Computed values

Formula; Symmetry; System; Theory; Remark; Distance from the Ar atom to its nearest neighbour, Ti (charge +4) [Å]; Distance from the Ar atom to its nearest neighbour, O (charge +2) [Å]; Distance from the Ar atom to its nearest neighbour, O (charge 0) [Å]
tetragonal PbTiO3; P4mm; argon in an interstitial position; HSE06; "the guest may have taken a host atom's site; this charge state isn't settled"; 2.53; 2.52; 2.49